First-principles data

Compound	Case	Method	Remark	ΔE relative to wurtzite [meV per formula unit]
AlN in the NaCl (B1) structure containing 16.7% boron on the metal sites	σ = 0, single SQS configuration, Al₄₀B₈N₄₈	r²SCAN+rVV10	this method missed its lab check	428.5
layered hexagonal (held flat) AlN with Mg on 25% of the cation sites and Si on 25% of the cation sites	stress-free, one quasi-random Al24Mg12Si12N48 cell	PBEsol	not checked against measurements	227.5
Al₀.₇₅Sc₀.₂₅N in the NaCl (B1) structure containing 16.7% yttrium on the metal sites	σ = 0, single SQS configuration, Al₂₈Sc₁₂Y₈N₄₈	r²SCAN+rVV10	this method missed its lab check	146.7
Yb-substituted AlN in the zinc blende structure, with an Yb cation site fraction of 4.17%	σ = 0, single SQS configuration, Al₄₆Yb₂N₄₈	r²SCAN	not checked against measurements	55.2
rock-salt AlN co-doped with 12.5 at.% B and 12.5 at.% Y (cation basis)	σ = 0, single SQS configuration, Al₃₆B₆Y₆N₄₈	r²SCAN+rVV10	this method missed its lab check	306.8
Sc-substituted GaN in the zinc blende structure, with a Sc cation site fraction of 33.3%	σ = 0, single SQS configuration, Ga₃₂Sc₁₆N₄₈	LDA	not checked against measurements	26.7
cubic zinc-blende GaN with 12.5% of the cations substituted by Ca and 12.5% by Hf	σ = 0, single SQS configuration, Ga₃₆Ca₆Hf₆N₄₈	LDA	not checked against measurements	31.8
Al₀.₇₅Sc₀.₂₅N, layered hexagonal, buckling suppressed by constraint, Gd dopant on 16.7% of cation sites	σ = 0, single SQS configuration, Al₂₈Sc₁₂Gd₈N₄₈	LDA	not checked against measurements	98.9
rock-salt AlN co-doped with 8.33 at.% Zn and 4.17 at.% V (cation basis)	σ = 0, single SQS configuration, Al₄₂Zn₄V₂N₄₈	LDA	the same calculation in r2SCAN+rVV10 missed its lab check	247.0
zincblende AlN doped with O on 12.5% of anion sites and compensated by vacancies on 4.17% of cation sites	Al₄₆N₄₂O₆ supercell, zero stress	PBEsol	not checked against measurements	48.1
Nd-substituted AlN in the zinc blende structure, with a Nd cation site fraction of 25%	σ = 0, single SQS configuration, Al₃₆Nd₁₂N₄₈	LDA	not checked against measurements	100.0
Zn-doped zincblende Al₀.₆₇Sc₀.₃₃N (12.5% cation substitution) with charge-compensating vacancies on 4.17% of the N sites	σ = 0, single SQS configuration, Al₂₆Sc₁₆Zn₆N₄₆	HSE06 on r²SCAN+rVV10 geometries	not checked against measurements	114.6
AlN in the NaCl (B1) structure containing 25% yttrium on the metal sites	σ = 0, single SQS configuration, Al₃₆Y₁₂N₄₈	r²SCAN	the same calculation in r2SCAN+rVV10 missed its lab check	415.2
zinc and zirconium co-doped GaN, hexagonal BN-like polymorph with planarity enforced, 8.33% and 8.33% of cation sites respectively	σ = 0, single SQS configuration, Ga₄₀Zn₄Zr₄N₄₈	LDA	not checked against measurements	355.1
magnesium and silicon co-doped AlN, hexagonal BN-like polymorph with planarity enforced, 16.7% and 16.7% of cation sites respectively	σ = 0, single SQS configuration, Al₃₂Mg₈Si₈N₄₈	PBEsol	not checked against measurements	203.9
calcium and titanium co-doped GaN, hexagonal BN-like polymorph with planarity enforced, 12.5% and 12.5% of cation sites respectively	σ = 0, single SQS configuration, Ga₃₆Ca₆Ti₆N₄₈	PBEsol	not checked against measurements	277.4
Lu-substituted Al₀.₈₃Sc₀.₁₇N in the zinc blende structure, with a Lu cation site fraction of 16.7%	σ = 0, single SQS configuration, Al₃₂Sc₈Lu₈N₄₈	PBEsol	not checked against measurements	99.5
Ca-doped Al₀.₆₇Sc₀.₃₃N in the planar-constrained layered hexagonal phase (6.25% cation substitution, compensating vacancies at 2.08% of N sites)	σ = 0, single SQS configuration, Al₂₉Sc₁₆Ca₃N₄₇	r²SCAN	not checked against measurements	72.6
zinc blende AlN with Be on 12.5% of the cation sites and Si on 12.5% of the cation sites	stress-free, one quasi-random Al36Be6Si6N48 cell	r²SCAN	not checked against measurements	5.3
Ca-doped GaN in the planar-constrained layered hexagonal phase (12.5% cation substitution, compensating vacancies at 4.17% of N sites)	σ = 0, single SQS configuration, Ga₄₂Ca₆N₄₆	PBEsol	not checked against measurements	319.7
cubic zinc-blende GaN with 4.17% of the cations substituted by Li and 8.33% by Zr	σ = 0, single SQS configuration, Ga₄₂Zr₄Li₂N₄₈	HSE06 on r²SCAN+rVV10 geometries	not checked against measurements	56.2
GaN in the NaCl (B1) structure containing 25% lutetium on the metal sites	σ = 0, single SQS configuration, Ga₃₆Lu₁₂N₄₈	PBEsol	the same calculation in r2SCAN+rVV10 missed its lab check	493.1
GaN, layered hexagonal, buckling suppressed by constraint, Sc dopant on 16.7% of cation sites	σ = 0, single SQS configuration, Ga₄₀Sc₈N₄₈	r²SCAN	not checked against measurements	345.3
La-substituted GaN in the zinc blende structure, with a La cation site fraction of 33.3%	σ = 0, single SQS configuration, Ga₃₂La₁₆N₄₈	HSE06 on r²SCAN+rVV10 geometries	not checked against measurements; sensitive to the k-mesh or electronic state	46.7
cubic zinc-blende GaN with 4.17% of the cations substituted by Mg and 4.17% by Si	σ = 0, single SQS configuration, Ga₄₄Mg₂Si₂N₄₈	HSE06 on r²SCAN+rVV10 geometries	not checked against measurements	26.6
In-substituted GaN in the zinc blende structure, with an In cation site fraction of 4.17%	σ = 0, single SQS configuration, Ga₄₆In₂N₄₈	r²SCAN	not checked against measurements	14.3
AlN, layered hexagonal, buckling suppressed by constraint, Y dopant on 33.3% of cation sites	σ = 0, single SQS configuration, Al₃₂Y₁₆N₄₈	PBEsol	not checked against measurements	166.5
cubic zinc-blende ZnO with 25% of the cations substituted by Na and 25% by Ga	σ = 0, single SQS configuration, Zn₂₄Na₁₂Ga₁₂O₄₈	LDA	not checked against measurements	27.7
rock-salt phase of Al₀.₆₇Sc₀.₃₃N containing 4.17 at.% Ti (cation basis) and 4.17 at.% C (anion basis)	σ = 0, single SQS configuration, Al₃₀Sc₁₆Ti₂C₂N₄₆	PBEsol	the same calculation in r2SCAN+rVV10 missed its lab check	17.6
cubic zinc-blende AlN with 33.3% of the cations substituted by Mg and 16.7% by V	σ = 0, single SQS configuration, Al₂₄Mg₁₆V₈N₄₈	LDA	not checked against measurements	43.9
Y-substituted Al₀.₇₅Sc₀.₂₅N in the zinc blende structure, with an Y cation site fraction of 12.5%	σ = 0, single SQS configuration, Al₃₀Sc₁₂Y₆N₄₈	HSE06 on r²SCAN+rVV10 geometries	not checked against measurements	127.6
In-substituted AlN in the zinc blende structure, with an In cation site fraction of 25%	σ = 0, single SQS configuration, Al₃₆In₁₂N₄₈	PBEsol	not checked against measurements	31.5